DFT results

unsupported 6-cation-layer HfO2 (110) slab cleaved from the tetragonal P42/nmc phase, top and bottom surfaces each with 1 HF added per 26 Å², Miller indices of the 3.6 × 3.6 × 5.2 Å cell by r2SCAN+rVV10 (remark: not checked against measurements; it may have no barrier to the lower form; sensitive to the arrangement of H; only metastable) => magnitude of the difference between its faces' vacuum levels 0.02 eV